Within r2SCAN+rVV10, Ni2InSn3 (space group P4_2/mcm) is found to have a ΔHf of -0.20 eV per atom.

Rb2GeBr3Cl2I (space group Cm) (Cm chemical order, 60% hetero-pairs) was studied in PBE0, where its median optical transition energy equals 8.803 eV.

Within MS2, CsMnF6 (space group R-3m) is found to have a net magnetization of 0.25 Bohr magnetons per atom.

Within EAM (force field), CoNi5Al (space group I4mm) is found to have a volume per atom of 11.6 Å³/atom.